First-principles data

Li2NbBiO6 (R-3) (1 + 1 superlattice) was studied in SevenNet-0 (machine-learned potential), where its bulk modulus B equals 93 GPa.
Within SevenNet-l3i5+D3(BJ) (machine-learned potential), Ga1 In2 O6 Sc1 (P-3m1) ((2+2) SL) is found to have a bulk modulus B of 158 GPa.
Within PET-OMat-S (machine-learned potential), Ge1 Si1 Ti1 Zr1 (P2$_1$) ((2+2) SL) is found to have a bulk modulus B of 133 GPa.
B2 Co1 Fe1 (Pmma) ((1+1) SL) was studied in PET-OMat-S (machine-learned potential), where its bulk modulus B equals 274 GPa.
Bi1 Na6 P1 (P-3m1) ((2+2) SL) was studied in PET-OMat-S (machine-learned potential), where its bulk modulus B equals 19 GPa.
Within PET-OMAD-S (machine-learned potential), ordered Rb$_{0.5}$K$_{0.5}$Cl (P4/mmm) ((3+3) SL) is found to have a bulk modulus B of 20 GPa. Measurements on Rb0.5K0.5Cl (alloy, rock salt, Fm-3m) find a bulk modulus of 16.9 GPa (300 K, adiabatic, from single-crystal constants, resonance).
Mo2 S1 Se2 Te1 (R3m) ((1+1) SL) was studied in PBE+D3(BJ), where its bulk modulus B equals 56 GPa.
Ba1 O6 Sn1 Sr1 Ti1 (P4/mmm) ((2+2) SL) was studied in rigid-ion Morse (force field), where its bulk modulus B equals 159 GPa.